First-principles data

We ran vdW-DF-C09 on hexagonal Al3 La1 Pd2 [P6/mmm, no. 191] and found that its density of states N(E) averaged over approximately E_F ± 0.2 eV is 0.466 states/eV per atom.
When tetragonal Ag1 Ni2 Ta1 [P4/mmm, no. 123] (constrained to the VNi2Ag lattice) is calculated with GGA-PBEsol, the theoretical band gap is 0.00 eV.
We ran HSE on c-Zr3N4 [I-43d] (-2% biaxial strain in the (001) plane) and found that its density ρ is 7.360 g cm⁻³, its average nearest-neighbor distance is 2.190 Å, its shortest bond length from N to its first coordination sphere is 2.185 Å, its largest N–ligand distance in the first coordination shell is 2.638 Å and its strain component in the direction normal to (001) is 1.287 %. In the lab, unstrained Zr3N4 (cubic (c-Zr3N4), I-43d) shows a density of 7.15 g/cm³.
When cubic F6 Lu1 Zr1 [Fm-3m, no. 225] is calculated with GGA-PBEsol (remark: without LO-TO splitting), the top zone-centre optical mode is 561 cm-1.
When TlInS2-II [R-3m] is calculated with vdW-DF2, the E_form is -0.72 eV atom⁻¹.
When monoclinic Al1 Cu2 [P21/m, no. 11] is calculated with HSE, the lowest zone-centre optic mode frequency (negative when imaginary) is 53.43 cm-1.
When orthorhombic P2 Sc3 Se1 [Immm, no. 71] is calculated with MACE-MPA-0 (machine-learned potential), the lowest zone-centre optic mode frequency (negative when imaginary) is 108.2 cm-1.
We ran r²SCAN on rhombohedral B1 In1 P1 Sb1 [R3m, no. 160] (uniaxially strained by -1% along [0001]) and found that its mean transverse strain ε_trans is 0.194 %.
When rhombohedral Cd5 S2 Se2 Te1 [R3m, no. 160] is calculated with HSE, the theoretical minimum vertical band gap is 0.757 eV.
When monoclinic Al4 N3 Sb1 [Pm, no. 6] is calculated with GGA-PBEsol, the lowest zone-centre optic mode frequency (negative when imaginary) is 89.76 cm-1.
When KCoO2 [P4/nmm] (+2% biaxial strain in the (001) plane, other dimensions held) is calculated with r2SCAN+rVV10 (remark: not the ground state), the maximum spin magnetic moment on a single atom is 2.799 μB, the strain energy is 7.865 meV/atom and the mean in-plane stress (negative in compression) is 4.276 GPa.
We ran GGA-PBEsol on orthorhombic Cu1 Ge1 Ni1 [Amm2, no. 38] and found that its incompressibility is 140 GPa.
We ran LDA on cubic Ge1 Hf1 Ir1 Li1 [F-43m, no. 216] and found that its conduction-band effective mass is 0.42 m0.
When B2 MgLa [Pm-3m, no. 221] is calculated with HSE03, the density of states N(E) averaged over approximately E_F ± 0.2 eV is 0.870 states/eV per atom and the mean Fermi speed is 4.073 10⁵ m/s.
We ran GGA-PBEsol on monoclinic In4 O8 Sn1 [C2/m, no. 12] (uniaxially strained by -1.6% along [001]) and found that its lowest zone-centre optic mode frequency (negative when imaginary) is 60.77 cm-1.
We ran QSGW on 1T-platinum disulfide and found that its theoretical minimum vertical band gap is 1.553 eV.